Simulation summary

interface-adjacent H interstitial in the HfO2/GaN(0001) heterostructure, 0.1 Å into the GaN from interface 2, the N face, (000-1), of GaN against HfO2, bonded to 1 N at charge +1, bonded to 2 Hf at charge -1 / HISS (remark: one site in one model; a metastable level in HSE06; the H stays a proton, with its electrons on the stack's own atoms; the same calculation in HSE06 missed its lab check) / transition level above valence band of GaN (0/-1) 2.40 eV